Calculated properties

## monoclinic gold(III) iodide (P21/c)
HSE06 results
calculated band gap: 0.77 eV